As-substituted SnO2 (P42/mnm, Sn-site dopant fraction x = 6.25%, N_As = 1.7×10²¹ cm⁻³), periodic array of neutral dopants, at the undoped r2SCAN lattice, no spin-orbit coupling | TASK on r2SCAN geometries (remark: not checked against measurements) | energy shift on doping of the lowest component of the split conduction band minimum: -0.585 eV | spectral weight of the lowest sublevel of the split CBM: 83 % | shift with doping of the next-to-lowest level of the split conduction band minimum (CBM): 1.862 eV | unfolded spectral weight of the second-lowest component of the split conduction band minimum: 14 %
amorphous ternary oxide containing gallium and zinc in a mole ratio of 2 to 1, O atom (neighbours Zn at 1.95 Å (which has 4 O), Zn at 1.98 Å (4 O), Zn at 2.09 Å (3 O), Zn at 2.09 Å (5 O); 2.67 Å from the defect) at interstitial H (charge -1; as H on metal; nearest metals Zn at 1.7 Å, Zn at 1.8 Å, Zn at 1.9 Å, Ga at 3.1 Å and Ga at 3.5 Å) | LAK on r2SCAN geometries (remark: such values missed their lab check; a learned potential made the glass; usually not the lowest form at this charge; includes a lasting rearrangement of the glass) | ¹⁷O C_Q: 2.85 MHz | quadrupolar asymmetry parameter ηQ: 0.52
H interstitial in low-density amorphous InGaZnO4 (5.24 g/cm³), mean over 4 sites with 2 In around the site, Fermi level at the conduction band minimum, against ½H2 | HSE06 hybrid DFT (remark: a learned potential made the glass; not checked against measurements) | formation energy in charge state -1 (hydride configurations only for charge -1): 0.95 eV
nickel–CH3N(CH3)CHCH(CH3)O fragment on the Ni/Si-terminated NiSi(111) surface | rev-vdW-DF2 (remark: this method missed its lab check) | ΔE_form, energy zero set by solid Ni and CH4, H2O, NH3 and H2 gases: 2.37 eV
the gas-phase dissociation CHBr2 → CBr2 + H | B2GP-PLYP-D3(BJ)//ωB97X-D3(BJ) (remark: not checked against measurements) | bond dissociation energy at 0 K: 3.74 eV
Cu in Fm-3m, under a constant hydrostatic tension of 2 GPa, in shear on (111) along [11-2], other stresses relaxed, stress and strain counted from the hydrostatic state | r2SCAN meta-GGA | strain normal to the shear plane at 1.4% shear strain: 0.0 % | strain normal to the shear plane at 3.5% shear strain: 0.1 % | strain normal to the shear plane at 7% shear strain: 0.1 % | strain normal to the shear plane at 10.5% shear strain: 0.2 % | strain normal to the shear plane at 11.4% shear strain: 0.3 % | strain normal to the shear plane at 12.2% shear strain: 0.3 %
vapor-phase conversion of SiH(CH3)3 and SiH2Cl2 into SiCl(CH3)3 and SiH3Cl by exchange of ligands | PW6B95-D3(BJ)//ωB97X-D3(BJ) (remark: not checked against measurements) | ΔH_rxn at 298 K: -19.8 kJ/mol
gas-phase dissociation HfCl4(C2H4)⁺ (in loosely held pieces) → HfCl4 + C2H4⁺ | ωB97M-V//ωB97X-D3(BJ) (remark: not checked against measurements; DFT may falsely share the charge between the ion's pieces) | energy change on dissociation at 0 K: 0.67 eV
gaseous WHBr3 | ωB97M-V//PBE0-D3(BJ) | E(BS singlet) − E(triplet): 33.9 kJ/mol
hydroxylated monoclinic HfO2(-111), with 2.3 terminal OH and 2.3 bridging OH per nm², Si atom (bonded to 3 Cl and Si, and to 2 O of the surface) of intact adsorbed Si2Cl6, coverage 0.76 per nm² | r2SCAN on r2SCAN+rVV10 geometries (remark: partly dissociated, with a bond stretched by over 18%; at best metastable, as a reacted form is lower) | ground-state QTAIM charge of Si: 2.48 e | final-state partial charge on Si from Bader analysis, including the charge of the core hole: 1.68 e | core-hole-induced increase in the adsorbate's Bader electron count (overestimates CT): 0.40
α-PbO2-type polymorph of TiO2 with 1 substitutional Zn (Ti site) and 1 O vacancy per 8 TiO2 units, lowest arrangement found, stress-free | r2SCAN+rVV10 (remark: this method missed its lab check; these methods wrongly put other TiO2 phases below rutile; the α-PbO2-type cell's phonons weren't tested) | energy relative to rutile: 4.8 meV per formula unit
a 5-atom Ti cluster on Ru(0001), unreacted with the surface | GGA-PBEsol (remark: the same calculation in r2SCAN+rVV10 missed its lab check) | energy of the heaped or upright form less the flat-lying form: 3.69 eV
gas-phase dissociation SnH2Ph → SnH2 + Ph | PBE0-D3(BJ)//ωB97X-D3(BJ) (remark: not checked against measurements) | bond dissociation energy at 0 K: 2.17 eV
Mo(110) with an ordered (2×1) O adlayer in triply coordinated sites at θ = 1/2, reaction NH3 → NH2* + H* (dissociative adsorption), 1.12 nm² cell | rev-vdW-DF2//r2SCAN+rVV10 (remark: r2SCAN+rVV10 missed its lab check on barriers) | activation energy from the adsorbed state: 0.99 eV | energy of the transition state above the separated reactants: -0.10 eV | reverse activation energy: 0.61 eV
the fcc Al(111) / MnP-type NiSi(010) junction, listed from the bottom up, matched at 4:1 surface cells, strained by up to 2.2%, each crystal's close-packed rows turned from the last one's by 14° | PBEsol + Landauer transport (remark: the same calculation in r2SCAN missed its lab check on sharp joins of pure metals; an idealized interface) | resistance-area product: 1.01 fΩ m² | mean electron reflectance for upward incidence from the lower Al: 69.3 % | average electron reflection probability on incidence from the upper NiSi: 20.6 % | Landauer conductance per unit cross-sectional area: 0.4446 ×10¹⁵ S/m²
single Pt adatom on bare Ti-terminated TiN(111) | transition-state theory on rev-vdW-DF2 (remark: the same calculation in r2SCAN+rVV10 missed its lab check on barriers; the program warned about an electronic state) | per-path rate constant for hopping in the lowest-barrier direction at 25 °C: 6.4e+07 s⁻¹ | per-path rate constant for hopping in the lowest-barrier direction at 100 °C: 4.8e+08 s⁻¹ | per-path rate constant for hopping in the lowest-barrier direction at 250 °C: 4.8e+09 s⁻¹ | per-path rate constant for hopping in the lowest-barrier direction at 400 °C: 1.7e+10 s⁻¹
wurtzite AlN(0001) thin-film capacitor with its top and bottom Cu(110) electrodes shorted together, 8 cation planes thick, fcc Cu strained to fit the film, abrupt single-domain model | RPBE on r2SCAN+rVV10 geometries (remark: the same calculation in r2SCAN+rVV10 missed its lab check; includes any change in the interface's bonding) | ΔφBn on switching P from pointing toward the electrode to pointing away from it: 1.10 eV
rutile TiO2 in P42/mnm, vacancy-vacancy pair (V_{O}–V_{Ti}), charge -2, atom: Ti with 5 O at 1.79 to 2.01 Å, 2.2 Å from the defect | r2SCAN meta-GGA | Ti Bader charge q (ground state): 2.26 e | defect-induced change in the Bader charge on titanium: -0.08 e
α-cristobalite SiO2(101) with 4.9 single silanols per nm², reaction O-AlMe2* + OH → O-AlMe(OH)* + Me (ligand's substitution by a radical; following O-H* + AlMe3 → O-AlMe2* + CH4; the grafted Al is bonded to one O and one OH of the surface), 1.63 nm² cell | RPBE//r2SCAN+rVV10 (remark: not checked against measurements; an electron probably moves on adsorption; the surface has already gained unpaired spins) | adsorption energy E_ads of the reactant (negative = exothermic): -2.15 eV
self-trapped holes (a peroxide at charge +2) in amorphous In-Ga oxide (In:Ga = 3:1), on atoms within a few Å of an O site at the top of the valence band, originally bonded to Ga at 1.82 Å, In at 2.06 Å, In at 2.10 Å | HISS (remark: a learned potential made the glass; not checked against measurements, and a related check on crystals missed; a single hole may be bound too weakly; one site in one model; includes a lasting rearrangement of the glass) | effective U parameter (correlation energy): -1.14 eV
a-InGaZnO (In:Ga:Zn = 5:1:3), O atom (bonded to 2 In and 2 Zn; 3.61 Å from the defect) at interstitial H (charge +1; as a hydroxyl; nearest metals Zn at 2.6 Å, In at 2.8 Å, Zn at 2.8 Å, In at 2.9 Å and Ga at 3.0 Å) | r2SCAN meta-GGA (remark: such values missed their lab check; a learned potential made the glass; includes a lasting rearrangement of the glass) | ¹⁷O C_Q: -2.66 MHz | quadrupolar asymmetry parameter ηQ: 0.82
InP(110) (clean surface), reaction Al(CH3)3(g) → Al(CH3)2* + CH3* (dissociative adsorption; Al(CH3)2 goes to the P atom and CH3 to the In atom) at two bonded surface atoms (bare In and bare P), 1.47 nm² cell | r2SCAN+rVV10 (remark: charges from the smooth valence density) | total Bader charge of the atoms that came from the gas (at the transition state): 0.32 e | total Bader charge of the atoms that came from the gas (with the products adsorbed): 0.34 e
reaction W(N(CH3)2)2* → W(N(CH3)2)* + N(CH3)2* on Si-terminated tetragonal WSi2(112) | harmonic transition-state theory on RPBE//rev-vdW-DF2 | log10 of the forward rate constant in s⁻¹ at 200 °C: 12.9 | log10 of the forward rate constant in s⁻¹ at 300 °C: 13.1 | log10 of the forward rate constant in s⁻¹ at 400 °C: 13.1 | log10 of the reverse rate coefficient in s⁻¹ per surface site at 300 °C, for unit coverages of the reacting species: 4.9
gaseous RhI, name: rhodium monoiodide | ωB97M-V//ωB97X-D3(BJ) | I(5p) character of the hole left by vertical ionisation: 83 % | Rh(4d) character of the hole left by vertical ionisation: 16 % | √⟨r²⟩ of the orbital emptied upon vertical ionization: 1.8 Å